DFT results

We ran r²SCAN+rVV10 on ZrTe (space group P4/nmm) (remark: metallic, and in good metals electrons carry most of the heat) and found that its bulk over shear modulus is 1.40, its longitudinal sound speed is 3.80 km/s, its transverse sound speed is 2.30 km/s, its mean sound speed is 2.54 km/s, its Debye temperature is 258 K and its minimum lattice thermal conductivity is 0.54 W/(m K).

When Y6CuSb2 (space group P-62m) is calculated with r²SCAN+rVV10, the mean Bader charge (Y) is 1.20 e, the mean Bader charge (Cu) is -2.73 e and the mean Bader charge (Sb) is -2.23 e.

We ran r2SCAN meta-GGA on Na2Li2IrO4 (space group C2/m) and found that its nearest neighbours (Li–O) is 1.91 Å, its nearest neighbours (Ir–O) is 2.03 Å and its nearest neighbours (Na–O) is 2.32 Å.

When NiInSn<sub>3</sub> (space group C2/m, No. 12) is calculated with r2SCAN meta-GGA, the resistivity times mean free path along worst axis is 23.7 ×10⁻¹⁶ Ω m².

We ran r2SCAN meta-GGA on RhIr<sub>2</sub>Ga<sub>8</sub> (space group C2/m, No. 12) and found that its mean Bader charge (Rh) is -0.77 e, its mean Bader charge (Ir) is -1.26 e and its mean Bader charge (Ga) is 0.41 e.

When Ca<sub>3</sub>MgSe<sub>4</sub> (space group P4/mmm, No. 123) is calculated with r²SCAN+rVV10, the bulk modulus is 56 GPa.

We ran r2SCAN meta-GGA on HfMn<sub>10</sub>Si<sub>2</sub> (space group Cmcm, No. 63) and found that its mean Bader charge (Hf) is 1.48 e, its mean Bader charge (Mn) is 0.03 e and its mean Bader charge (Si) is -0.88 e.

We ran r²SCAN shifted to the HSE06 gap on Bi<sub>4</sub>V<sub>2</sub>O<sub>11</sub> (space group P2<sub>1</sub>/c, No. 14) and found that its refractive index at 589 nm (at 8° from c) is 2.41, its refractive index at 589 nm (along b) is 2.44 and its refractive index at 589 nm (nearly perpendicular to the bc plane) is 2.45. In experiments on Bi2VO5.5 (alloy), the refractive index is 2.4 (film, at 532 nm).

We ran r2SCAN meta-GGA on MgCu<sub>3</sub>Zn<sub>2</sub> (space group P6<sub>3</sub>/mmc, No. 194) and found that its bulk modulus is 101 GPa.

When MgCo<sub>3</sub>Ga<sub>2</sub> (space group P4/mmm, No. 123) is calculated with r2SCAN meta-GGA, the permittivity at 633 nm (ε1) is 0.07 and the permittivity at 633 nm (ε2) is 19.

We ran r2SCAN meta-GGA on RbH<sub>5</sub> (space group C2/m, No. 12) and found that its electrons per atom (filled shells, Rb 4p) is 6.0, its band centre from the valence band top (filled shells, Rb 4p) is -11.61 eV, its electrons per atom (filled shells, H 1s) is 1.1 and its band centre from the valence band top (filled shells, H 1s) is -5.51 eV.

When CoMn<sub>2</sub>RuN<sub>4</sub> (space group P1, No. 1) is calculated with r2SCAN meta-GGA, the electrons per atom (filled shells, N 2p) is 4.1 and the band centre from the Fermi level (filled shells, N 2p) is -5.61 eV.